vdW-DF-cx gives Au₃Bi₅Sb [P31m, trigonal] a density of states within about 0.2 eV of the Fermi level of 0.460 states/eV per atom. r2SCAN predicts that a FeCo₃Pd₃(100) slab [Imm2, orthorhombic] (film 5.3 angstroms in thickness) has a density of states within about 0.2 eV of the Fermi level of 0.664 states/eV per atom, a spin polarisation near the Fermi level of -58.22 % and a largest spin moment on one atom of 3.211 μB. PBEsol predicts that Ca₂Y₂Au₃ [R3̄m, rhombohedral] has a density of states within about 0.2 eV of the Fermi level of 0.703 states/eV per atom. PBEsol gives Zr₂Ti₂BiSb [I4mm, tetragonal] a density of states within about 0.2 eV of the Fermi level of 0.641 states/eV per atom, a shear modulus (Hill average) of 42.87 GPa, a Young's modulus (Hill average) of 114.9 GPa, an elastic constant C11 of 157.7 GPa, an elastic constant C12 of 100.6 GPa and an elastic constant C13 of 92.40 GPa.